r2SCAN gives Cu2Mn3TiS8 (R-3m) an elastic constant (C11) of 139 GPa, an elastic constant (C12) of 65.5 GPa, an elastic constant (C13) of 58.1 GPa, an elastic constant (C33) of 146 GPa, an elastic constant (C44) of 30.8 GPa and an elastic constant (C14) of 11.9 GPa.
r2SCAN predicts that Ga₇Pt₄Y₃ (No. 12) has an electrons per atom (filled shells, Y 4d) of 2.0, a band centre from the Fermi level (filled shells, Y 4d) of -2.81 eV, an electrons per atom (filled shells, Pt 5d) of 8.9, a band centre from the Fermi level (filled shells, Pt 5d) of -3.79 eV, an electrons per atom (filled shells, Ga 4s) of 1.1 and a band centre from the Fermi level (filled shells, Ga 4s) of -6.85 eV.
r2SCAN gives Cr₃Cu₂AsS₈ (No. 166) a plasma frequency of 1.81 eV, a rms Fermi velocity of 2.32 ×10⁵ m/s, a resistivity times mean free path of 38.9 ×10⁻¹⁶ Ω m², a lowest plasma frequency of 1.57 eV, a highest plasma frequency of 2.22 eV and a resistivity times mean free path along best axis of 28.3 ×10⁻¹⁶ Ω m².
r2SCAN+rVV10 predicts that BaAg2SbTe4 (I222) has a unscreened plasma energy of free electrons of 1.98 eV, a least unscreened plasma energy over polarisations of 1.65 eV, a lowest plasmon of 12.58 eV, a sunlight absorbed by an opaque piece of 65 %, a daylight through a 10 nm film of 45 % and a width of hyperbolic range of 0.00 eV.
r2SCAN predicts that Pd₂RhY₄ (No. 166) has an interband ε2 (3 eV) of 6.9 and an interband ε2 (5 eV) of 9.7.
HSE06 predicts that Ta₂AmO₇ (No. 12) has a calculated least direct gap of 1.99 eV.
r2SCAN gives Zn₄Pd₅Ti (No. 123) a mean Bader basin volume (Ti) of 10.6 Å³, a mean Bader basin volume (Pd) of 17.3 Å³ and a mean Bader basin volume (Zn) of 11.3 Å³.
r2SCAN+U predicts that Np₃CaK₄O₁₂ (No. 229) has an energy above hull of 0.0 meV/atom and a density of 5.87 g/cm³.
r2SCAN predicts that Al₄YCa (No. 216) has a unscreened plasma energy of free electrons of 4.38 eV, a lowest plasmon of 13.82 eV, a sunlight absorbed by an opaque piece of 39 %, a daylight through a 10 nm film of 15 % and a mean interband ε2 from 800 to 2500 nm of 36.
r2SCAN gives AgGe₂SiP₄ (No. 42) an electrons per atom (filled shells, Ag 4d) of 9.7, a band centre from the Fermi level (filled shells, Ag 4d) of -5.19 eV, an electrons per atom (filled shells, Ge 4s) of 1.4, a band centre from the Fermi level (filled shells, Ge 4s) of -10.02 eV, an electrons per atom (filled shells, Ge 4p) of 2.4 and an electrons per atom (filled shells, Si 3p) of 2.4.
r2SCAN+rVV10 shifted to the HSE06 gap predicts that TlLiPo (No. 129) has a calculated onset above band gap of 0.55 eV, an onset of direct absorption at 10 per μm of 2.01 eV, a direct absorption at 589 nm of 17 per μm and an efficiency of an ideal solar cell 0.5 μm thick by direct absorption of 17.3 %.
r2SCAN+rVV10 predicts that C₁₄H₁₆B₂FeO₄ (No. 12) has a mean Bader basin volume (Fe) of 10.1 Å³, a mean Bader basin volume (H) of 6.1 Å³, a mean Bader basin volume (B) of 2.1 Å³, a mean Bader basin volume (C) of 10.1 Å³ and a mean Bader basin volume (O) of 16.1 Å³.